hybrid DFT (HSE06) predicts that the (100) surface of In2GaTe2Se (space group I4mm) (6.3 Å film) has a N(E) within ~0.2 eV of EF of 0.218 states/eV per atom.